Simulation summary

We ran DD-r²SCAN on the Hf–Hf complex (Hf_Al–Hf_Al) in θ-aluminum oxide [C2/m] (charge-state-specific ground-state geometry) (remark: the pair may not be bound; not checked against measurements) and found that its algebraically smallest eigenvalue of P_ij, the elastic dipole tensor, in the +2 charge state with E_F at the valence-band edge (positive if the crystal expands) is 25.5 eV, its intermediate principal component of the defect elastic dipole in charge state +2, Fermi energy at the valence-band maximum, positive for a defect that expands the host is 29.4 eV and its elastic dipole tensor, max. principal value (q = +2, E_F at VBM, > 0 for expansion) is 35.3 eV.
We ran DD-r²SCAN on the Sr–Al complex (Sr_Hf–Al_Hf) in monoclinic hafnia [P21/c] (charge-state-specific ground-state geometry) (remark: not checked against measurements) and found that its algebraically smallest eigenvalue of P_ij, the elastic dipole tensor, in the -3 charge state with E_F at the valence-band edge (positive if the crystal expands) is 2.2 eV, its intermediate principal component of the defect elastic dipole in charge state -3, Fermi energy at the valence-band maximum, positive for a defect that expands the host is 11.8 eV and its elastic dipole tensor, max. principal value (q = -3, E_F at VBM, > 0 for expansion) is 29.7 eV.
We ran DD-r²SCAN on the Si–N complex (Si_Ga–N_P) in gallium phosphide (charge-state-specific ground-state geometry) (remark: not checked against measurements) and found that its algebraically smallest eigenvalue of P_ij, the elastic dipole tensor, in the -1 charge state with E_F at the valence-band edge (positive if the crystal expands) is -20.2 eV, its intermediate principal component of the defect elastic dipole in charge state -1, Fermi energy at the valence-band maximum, positive for a defect that expands the host is -14.6 eV and its elastic dipole tensor, max. principal value (q = -1, E_F at VBM, > 0 for expansion) is 2.9 eV.
We ran DD-r²SCAN on the Ta–Sc complex (Ta_Hf–Sc_Hf) in ordered Hf0.5Zr0.5O2 [Pc] (atomically ordered alloy, global-minimum geometry for each charge state q) (remark: the supercell may bias an open shell's anisotropy; not checked against measurements) and found that its algebraically smallest eigenvalue of P_ij, the elastic dipole tensor, in the -1 charge state with E_F at the valence-band edge (positive if the crystal expands) is -3.6 eV, its intermediate principal component of the defect elastic dipole in charge state -1, Fermi energy at the valence-band maximum, positive for a defect that expands the host is 0.6 eV and its elastic dipole tensor, max. principal value (q = -1, E_F at VBM, > 0 for expansion) is 1.6 eV.